Simulation summary

[ωB97M-V/SMD//B3LYP-D4 with no outer waters] water-solvated [Zr(C₆H₅O)(OH)₃(H₂O)₂] complex, distorted octahedral, singlet, ligand bound by 1 phenolic O; ligand, in any protonation state: phenolate: IAO partial charge of Zr = 1.69 e, intrinsic atomic orbital charge on the phenolate ligand = -0.55 e, mean q_IAO per H₂O ligand = 0.16 e, mean q_IAO per OH ligand = -0.49 e, max q_IAO(H) = 0.434 e
[ωB97M-V/SMD//B3LYP-D4 with no outer waters] water-solvated [Zr(C₆H₁₀NO₄)(OH)(H₂O)₂] complex, capped octahedral, singlet, ligand bound by 2 alcohol O, 1 amine N and 1 carboxyl O; ligand, in any protonation state: bicinate: IAO partial charge of Zr = 1.68 e, intrinsic atomic orbital charge on the bicinate ligand = -1.45 e, mean q_IAO per H₂O ligand = 0.16 e, IAO charge on the hydroxide ligand = -0.54 e, max q_IAO(H) = 0.433 e